DFT results

Crystal & Symmetry & Functional & Result \\
\hline
ScMg$_{2}$Sb & P4/mmm, No. 123 & DFT (r2SCAN) & reflectance (450 nm) 45 %; reflectance (550 nm) 47 %; reflectance (633 nm) 42 %; reflectance (650 nm) 42 % \\
In$_{3}$Te & I4/mmm, No. 139 & r2SCAN+rVV10 & interband ε2 (3 eV) 16; interband ε2 (5 eV) 3.8 \\
Ba2Ir2Ga5 & P4/mmm & DFT (r2SCAN) & plasma frequency 2.72 eV; rms Fermi velocity 3.78 ×10⁵ m/s; resistivity times mean free path 29.0 ×10⁻¹⁶ Ω m²; lowest plasma frequency 1.61 eV; highest plasma frequency 3.13 eV; resistivity times mean free path along best axis 23.6 ×10⁻¹⁶ Ω m² \\
YUAsO & P4/nmm & DFT (r2SCAN) & energy of formation -1.88 eV per atom \\